Calculated properties

Formula; Space group; Method; Result
Si₄YZr₃; Pmma; r²SCAN; "ρ_calc 5.31 g/cm³; decomposition energy ΔE_d (compound minus competing phases) 36 meV per atom; cohesive energy (E_coh) 5.91 eV/atom; Fermi-level density of states 0.42 per eV per atom"
FeO₃Ra; P3̄m1; r2SCAN+U; volume per atom 14.9 Å^3/atom